Compound; Space group; Case; Theory; QTAIM charge of Os in the ground-state configuration [e]; Magnetic moment of the osmium atom in the minimum-energy configuration [μ_B]; Ground-state relaxation volume [Å³]; Shortest Os-C distance in the lowest-energy state [Å]
hafnium carbide; Fm-3m, #225; Os diffusion via vacancies, Hf-site substitutional–vacancy pair, vacancy also on the Hf site; r2SCAN; 0.25; 0; -8.1; 2.06